DFT results

clean (111) surface of rhodium, Cl atom (bonded to 3 Rh of the surface) of reacted SiCl4 (split into Cl3Si (on Rh) and Cl (on Rh)), coverage 1.01 per nm²
functional: r2SCAN on r2SCAN+rVV10 geometries
remark: other products may be lower
ground-state q_Bader(Cl): -0.40 e
Bader charge of Cl with the core hole (hole charge included): -0.01 e
adsorbate Bader electron gain in the core-hole state (overstates charge transfer): 0.67

Mo(110) surface with a 1/2 ML (2×1) oxygen overlayer in threefold sites, Cl atom (in AlCl2; bonded to Al; Cl-Al 2.12 Å) of reacted AlCl3 (split into AlCl2 (on O) and Cl (on Mo)), coverage 0.89 per nm²
functional: r2SCAN on r2SCAN+rVV10 geometries
remark: other products may be lower
ground-state q_Bader(Cl): -0.79 e
Bader charge of Cl with the core hole (hole charge included): -0.03 e
adsorbate Bader electron gain in the core-hole state (overstates charge transfer): 0.27